Simulation summary

Mn₂Fe₂Co (Fmmm), (010)-oriented surface, 5.9 Å thin film by r2SCAN => net magnetic moment 3.10 μB/atom